PBEsol ΔSCF on r2SCAN+rVV10 geometries gives a C atom (in C3H7ClSi; bonded to 3 H and C) of the adsorbed product of the step O-H* + O-Si(nPr)Cl2* → (O)2Si(nPr)Cl* + HCl (earlier: Si(nPr)Cl3 binds at O-H and loses Cl as HCl) on am-SiO2 with a surface OH concentration of 4.1 per nm² (adsorption density 0.69 nm⁻²) (remark: its lab check passed, but had no case like this; one small patch, and a learned potential made the glass; the surface is metastable, as it has a lower form; the product may have lower forms) a C 1s BE (vs. E_vac of the adsorbate-free surface, one-point calibration to experiment) of 290.34 eV.